{"compound": "ordered Ge₀.₁₈₇₅Si₀.₈₁₂₅", "space_group": "P1, triclinic", "method": "r²SCAN", "unit-cell parameter a [Å]": 7.752, "length of lattice vector b [Å]": 7.753, "unit-cell parameter c [Å]": 12.83}
{"compound": "monoclinic silver carbonate (001)", "system": "4.9 Å thick layer", "method": "GGA-PBEsol", "conduction band minimum below the vacuum level [eV]": 4.30}
{"compound": "Al1 N3 Sc2", "space_group": "Cmc2₁, orthorhombic", "method": "GGA-PBE", "calculated maximum gap around the Fermi energy [eV]": 0.815, "calculated energy gap between occupied and unoccupied states [eV]": 0.815}
{"compound": "ordered Sn₀.₇₅Si₀.₂₅O₂", "space_group": "Cmmm, orthorhombic", "system": "neutral O vacancy (next to 3 Sn), 24-atom supercell", "method": "HSE06@PBE", "calculated maximum gap around the Fermi energy [eV]": 2.300, "calculated energy gap between occupied and unoccupied states [eV]": 2.300}
{"compound": "C3 In3 Sc1 (112̄0)", "space_group": "P6̄m2, hexagonal", "system": "9.5 Å thick layer", "method": "r²SCAN", "calculated band gap Eg [eV]": 0.00}
{"compound": "Ge4 Si1 Sn1", "space_group": "P3m1, trigonal", "method": "GGA-PBE", "volume per atom [Å^3/atom]": 25.4}
{"compound": "Br1 Mg2 P1 (112̄0)", "space_group": "R3m, rhombohedral", "system": "16.9 Å thick layer", "method": "PET-OMAD-S (machine-learned potential)", "γ_surf [J/m²]": 0.38}
{"compound": "alpha-aluminum oxide", "space_group": "R3̄c, rhombohedral", "expt.": "formation enthalpy -1669.8 kJ/mol (α, 298 K)", "method": "PBE+rVV10L", "heat of formation [eV per atom]": -3.10}